1. Ti4MoWAl6 in C2/m: HISS theoretical Eg 0.00 eV
2. LaPbSbO6 in #149, +2% equibiaxial strain in (11-20): PBEsol theoretical Eg 2.14 eV
3. double perovskite barium manganese tungstate in #225: HSE06 (remark: not the ground state) theoretical Eg 2.62 eV
4. Rb3ClI2 in #164, in the Cs3ClI2 lattice: r2SCANh theoretical Eg 4.64 eV